Y₄ZrSi₃ (P3̄1m), substitutional niobium impurity at the zirconium site, 1 in 4 by r2SCAN meta-GGA -> density of states within about 0.4 eV of the Fermi energy 0.649 states/eV per atom
Mg₂CuAs₂O₈ (P1̄), (001) surface plane, 18.6 Å film by HLE16 -> net magnetization 0.08 μB/atom
Fe₂PdNi (I4/mmm), (100) surface plane, 5.4 Å film by HSE06 hybrid DFT (remark: doubtful: it includes the strain energy of another functional's geometry) -> surface energy per unit area 1.80 J/m²
TaCuZn2 (P4mm) by vdW-DF-cx -> density of states within about 0.2 eV of the Fermi energy 0.395 states/eV per atom, mean carrier speed at the Fermi energy 6.474 10⁵ m/s
MgV₄GaC₂ (P6̄m2) by GGA-PBEsol -> density of states within about 0.2 eV of the Fermi energy 0.538 states/eV per atom, VRH shear modulus G 108.9 GPa, E_Hill 263.5 GPa, C11 319.2 GPa, C12 67.91 GPa, C13 81.29 GPa
Sr₄O₃F₂ (C2/m), (001) surface plane, 15.3 Å film by HSE12 -> calculated energy gap 4.90 eV
NaYPO₄F (C2/m) by GGA-PBEsol -> calculated max. energy gap near E_F 5.593 eV, calculated HOMO-LUMO energy gap ΔE_HL 5.593 eV
Sr₃MgAl₈ (R3m), substitutional thallium impurity at the aluminum site (site 2 of 4), 1 in 32 by r2SCAN meta-GGA -> density of states within about 0.4 eV of the Fermi energy 0.504 states/eV per atom
VSn₃S₆Se₂ (Cm) by PBEsol+DMFT -> maximum dynamically screened moment of a d shell in the paramagnetic state 1.114 μ_B, instantaneous d-shell moment (maximum over sites) 1.930 μ_B
Cd₇HgSe₇Te (P3m1), substitutional gold impurity at the cadmium site (site 1 of 7), 1 in 21 by SOGGA11 (remark: doubtful) -> total spin moment per cell 0.312 μ_B, highest spin moment of any atom 0.069 μ_B
SnSSe (P6₃mc), 2D sheet, 3 layers by r²SCAN+D3(BJ) -> conduction-band effective mass 0.33 mₑ
Zr₄Cr₂Ti₅Mn (Amm2) by r2SCAN meta-GGA -> density of states within about 0.4 eV of the Fermi energy 1.330 states/eV per atom
Pt₃S₄Te₂ (C2/m) by r²SCAN+D3(BJ) -> lattice constant a 6.364 Å, cell length b 11.07 Å, lattice parameter c 5.661 Å
MgZn₆Te₇ (R3m), neutral zinc vacancy defect (site 2 of 6), 42-atom cell, from the pure elements by HSE06 hybrid DFT (remark: doubtful: it includes the strain energy of another functional's geometry) -> formation enthalpy 3.26 eV
IrPd₃Al₄ (R3), neutral iridium vacancy defect, 32-atom cell by HSE06 hybrid DFT -> density of states within about 0.4 eV of the Fermi energy 0.310 states/eV per atom
WRu₂Si (P4/mmm) by MACE-MPA-0 (machine-learned potential) -> VRH shear modulus G 134.3 GPa, E_Hill 350.2 GPa, C11 487.7 GPa, C12 159.8 GPa, C13 220.7 GPa, C33 503.4 GPa